compound  space group  case  theory  calculated smallest direct gap [eV]
InOBr  Pmmn  +4.5% uniaxial strain along [010]  PBE+D3(BJ)  2.016